{"compound": "ScInAlN₃", "space_group": "Imm2", "method": "DFT-PBE", "remark": "without LO-TO splitting", "highest phonon wavenumber at q = 0 (without LO–TO splitting) [cm^-1]": 586}
{"compound": "AgCuO", "space_group": "Cmme", "method": "DFT-PBE", "average volume per atom [Å3/atom]": 15.8}